Simulation summary

Formula & Symmetry & System & Method & Remark & Result \\
\hline
PbGaAlSe4 & P4/nbm & on the lattice of PbGaAlS4 & r²SCAN & - & lowest zone-center optical phonon frequency (negative if imaginary) 21.71 1/cm \\
TaCo2Sb2 & P-3m1 & - & PET-OMat-S (machine-learned potential) & - & formation energy from the elements -0.10 eV atom⁻¹ \\
ScPt$_{2}$In intermetallic & #123 & - & r²SCAN & doubtful & ⟨v$_{F}$⟩ 6.057 10⁵ m/s \\
rubidium cesium technetium oxide (Rb$_{2}$CsTcO$_{4}$) & #82 & - & r²SCAN & - & mean atomic volume 22.4 Å3/atom \\